Simulation summary

We ran DFT-LDA on TaNbCo2Ge2 (space group P-4m2, tetragonal) and found that its highest zone-center phonon frequency of the computed cell is 322.4 cm-1 and its mixing energy relative to NbCoGe and TaCoGe in the F-43m structure is -0.399 meV per atom.
We ran PET-OMat-S (machine-learned potential) on In2AlGaN3As (space group Cm, monoclinic) and found that its highest zone-center phonon frequency of the computed cell is 590.0 cm-1.